DFT results

Task: estimate the DFT-r2SCAN result for HfPt₂Zn in Pmmn.
Answer: mean interband ε2 from 800 to 2500 nm 25

Q: What does DFT-r2SCAN give for SrIrCu₂ in R3m?
A: The permittivity at 633 nm (ε1) is 0.86 and the permittivity at 633 nm (ε2) is 15.

Task: estimate the DFT-r2SCAN result for ScNbCo₂Bi₂ in Pmn2₁.
Answer: mean Bader basin volume (Sc) 11.6 Å³, mean Bader basin volume (Nb) 16.1 Å³, mean Bader basin volume (Co) 16.0 Å³ and mean Bader basin volume (Bi) 27.1 Å³

Q: What does DFT-r2SCAN give for Sc₄AuSiC₂ in P6̄m2?
A: The field gradient Vzz (Si) is -9.37 ×10²¹ V/m², the field gradient's asymmetry (Si) is 0.00, the field gradient Vzz (C) is 0.60 ×10²¹ V/m² and the field gradient's asymmetry (C) is 0.00.

Task: estimate the DFT-r2SCAN result for Cu₂Ag₅ in I4/mmm.
Answer: plasma frequency 8.50 eV, rms Fermi velocity 12.7 ×10⁵ m/s, resistivity times mean free path 8.87 ×10⁻¹⁶ Ω m², lowest plasma frequency 8.35 eV, highest plasma frequency 8.58 eV and resistivity times mean free path along best axis 8.51 ×10⁻¹⁶ Ω m²

Task: estimate the DFT-r2SCAN result for Rh₇Ir₂ in P3̄1m.
Answer: electrons per atom (filled shells, Rh 4d) 8.1, band centre from the Fermi level (filled shells, Rh 4d) -3.20 eV, electrons per atom (filled shells, Ir 5d) 7.8 and band centre from the Fermi level (filled shells, Ir 5d) -3.83 eV

Q: What does DFT-r2SCAN give for WCr₄Pt in F4̄3m?
A: The interband ε2 (0.5 eV) is 86, the interband ε2 (0.75 eV) is 73, the interband ε2 (1 eV) is 59, the interband ε2 (1.25 eV) is 50, the interband ε2 (1.5 eV) is 43 and the interband ε2 (2 eV) is 39.

Task: estimate the r2SCAN shifted to the HSE06 gap result for Gd3Al4CmO12 in Pm.
Answer: refractive index at 589 nm (along b) 1.93, refractive index at 589 nm (along c) 1.94 and refractive index at 589 nm (along a) 1.96

Task: estimate the r2SCAN+rVV10 result for NbOI₂Cl in C2.
Answer: electrons per atom (filled shells, Cl 3p) 5.4 and band centre from the valence band top (filled shells, Cl 3p) -3.23 eV

Q: What does r2SCAN+rVV10 give for BaScAs in P4/nmm?
A: The wavelength (dip in reflectance) is 670 nm and the reflectance (dip in reflectance) is 23 %.

Task: estimate the DFT-r2SCAN result for ZrVCo in Amm2.
Answer: volume 15.0 Å³ per atom

Task: estimate the DFT-r2SCAN result for ZrPd₃Au₃ in P6₃/m.
Answer: plasma frequency 2.79 eV, rms Fermi velocity 3.60 ×10⁵ m/s, resistivity times mean free path 24.6 ×10⁻¹⁶ Ω m², lowest plasma frequency 2.29 eV, highest plasma frequency 3.58 eV and resistivity times mean free path along best axis 17.2 ×10⁻¹⁶ Ω m²